1. gas-phase reaction IrH(PF3)4 → Ir(PF3)4 + H: a collision-limit estimate on r2SCAN-D4//PBE0-D3(BJ) (remark: not checked against measurements) log10 of the upper limit to the high-pressure-limit rate constant (s⁻¹) at 200 °C -19.0, log10 of the upper limit to the high-pressure-limit rate constant (s⁻¹) at 300 °C -12.5, log10 of the upper limit to the high-pressure-limit rate constant (s⁻¹) at 400 °C -7.9
2. gas-phase reaction SiF4(NH3) → SiF4 + NH3: a collision-limit estimate on r2SCAN-D4//PBE0-D3(BJ) (remark: not checked against measurements) log10 of the upper limit to the high-pressure-limit rate constant (s⁻¹) at 200 °C 13.0
3. gas-phase reaction [Au(Me-amd)]2 → 2 Au(Me-amd), Me-amd: N,N'-dimethylacetamidinato: a collision-limit estimate on r2SCAN-D4//PBE0-D3(BJ) (remark: not checked against measurements) log10 of the upper limit to the high-pressure-limit rate constant (s⁻¹) at 200 °C -30.4, log10 of the upper limit to the high-pressure-limit rate constant (s⁻¹) at 300 °C -21.3, log10 of the upper limit to the high-pressure-limit rate constant (s⁻¹) at 400 °C -15.0
4. gas-phase reaction [InH2(OiPr)]2 → 2 InH2(OiPr): a collision-limit estimate on r2SCAN-D4//PBE0-D3(BJ) (remark: not checked against measurements) log10 of the upper limit to the high-pressure-limit rate constant (s⁻¹) at 200 °C -2.9, log10 of the upper limit to the high-pressure-limit rate constant (s⁻¹) at 300 °C 1.2, log10 of the upper limit to the high-pressure-limit rate constant (s⁻¹) at 400 °C 4.1
5. the gas-phase reaction Ca(Me-amd)2 → Ca(Me-amd) + Me-amd, Me-amd: N,N'-dimethylacetamidinato: a collision-limit estimate on PBE0-D3(BJ) (remark: not checked against measurements) log10 of the upper limit to the high-pressure-limit rate constant (s⁻¹) at 200 °C -24.5, log10 of the upper limit to the high-pressure-limit rate constant (s⁻¹) at 300 °C -16.7, log10 of the upper limit to the high-pressure-limit rate constant (s⁻¹) at 400 °C -11.2
6. gas-phase reaction Te(SiH3)2 → Te(SiH3) + SiH3: a collision-limit estimate on r2SCAN-D4//PBE0-D3(BJ) (remark: not checked against measurements; spin-orbit coupling is treated only roughly) log10 of the upper limit to the high-pressure-limit rate constant (s⁻¹) at 200 °C -9.7, log10 of the upper limit to the high-pressure-limit rate constant (s⁻¹) at 300 °C -4.9, log10 of the upper limit to the high-pressure-limit rate constant (s⁻¹) at 400 °C -1.5
7. gas-phase reaction [Zr(OEt)4]2 → 2 Zr(OEt)4: a collision-limit estimate on ωB97M(2)//PBE0-D3(BJ) (remark: not checked against measurements) log10 of the upper limit to the high-pressure-limit rate constant (s⁻¹) at 200 °C 4.6, log10 of the upper limit to the high-pressure-limit rate constant (s⁻¹) at 300 °C 7.5, log10 of the upper limit to the high-pressure-limit rate constant (s⁻¹) at 400 °C 9.6
8. the gas-phase reaction SnH2(AsH3) → SnH2 + AsH3: a collision-limit estimate on ωB97M(2)//PBE0-D3(BJ) (remark: not checked against measurements) log10 of the upper limit to the high-pressure-limit rate constant (s⁻¹) at 200 °C 10.3, log10 of the upper limit to the high-pressure-limit rate constant (s⁻¹) at 300 °C 11.3, log10 of the upper limit to the high-pressure-limit rate constant (s⁻¹) at 400 °C 11.9